According to r²SCAN+D3(BJ), C₈H₆O₂ (space group P2₁/c, no. 14) has a volume of 10 Å³/atom.
At the r2SCAN meta-GGA level, CoCaF₅ (space group Immm, no. 71) (remark: doubtful) shows a hole mass (harmonic mean over directions) of 8.277 m_e.
At the r²SCAN+rVV10 level, C₁₀H₁₄MgN₄O₈ (space group P1̄, no. 2) (under 2 GPa pressure) (remark: doubtful) shows an electron effective mass of 2.26 m_e.
At the DFT-LDA level, Ag₅Sr (space group F4̄3m, no. 216) shows a density of states within about 0.2 eV of the Fermi level of 0.505 states/eV per atom.
According to MACE-MPA-0 (machine-learned potential), CaNiCl4 (space group I4/mcm) (remark: without LO-TO splitting) has a highest zone-center phonon of 286 cm-1.
According to DFT (PBEsol), Cd₂Cu₄SiGeS₈ (space group Amm2, no. 38) (constrained to the Cu₄Zn₂SiGeS₈ lattice) has a computed band gap of 0.9 eV.
At the r2SCAN meta-GGA level, Al₂CuNi₃ (space group P3m1, no. 156) shows a lattice constant a of 2.635 Å, a lattice constant c of 11.78 Å, a density of 6.879 g/cm³, a mean distance to the nearest neighbour of 2.451 Å, a shortest distance from Ni to its first shell of neighbours of 2.433 Å and a longest distance from Ni to its first shell of neighbours of 2.635 Å.
At the AM05 level, Zn₂HgMg₂Te₅ (space group I4̄m2, no. 119) shows a formation energy of -0.4 eV/atom.
At the DFT (PBEsol) level, Mo₅Ta₃ (space group Imm2, no. 44) (under 4 GPa pressure) shows a volume of 16 Å³/atom.
According to HSE06 hybrid DFT, ZrSrN₂ (space group I4̄2d, no. 122) (under 4.5 GPa pressure) has an electron effective mass of 0.59 m_e.
According to r2SCAN meta-GGA, Mo₃Ru (space group P2₁/m, no. 11) has a lattice constant a of 5.433 Å, a lattice constant b of 2.744 Å, a lattice constant c of 8.238 Å, a density of 10.52 g/cm³, a mean distance to the nearest neighbour of 2.649 Å and a β of the conventional cell of 90.84 °.
At the DFT (PBEsol) level, AlCo₂RuC (space group P4/mmm, no. 123) shows a volume of 11 Å³/atom.
At the HSE06 hybrid DFT level, OsCrTa₂ (space group P4/mmm, no. 123) (remark: without LO-TO splitting) shows a highest zone-center phonon of 308 cm-1.
At the DFT (PBEsol) level, AlGaInScAs₄ (space group Pm, no. 6) shows a computed band gap of 0.6 eV.
According to PET-OMat-S (machine-learned potential), Pt₂Mo₂NbGe₆ (space group Cm, no. 8) has a shear modulus (Hill average) of 45.81 GPa, a Young's modulus (Hill average) of 123.8 GPa, a Poisson's ratio (Hill average) of 0.351, a longitudinal speed of sound in a polycrystal of 4.387 km/s, a transverse speed of sound in a polycrystal of 2.102 km/s and an elastic Debye temperature of 278.3 K.
At the optB88-vdW level, AuRhS2 (space group P2/c) shows a volume of 19 Å³/atom.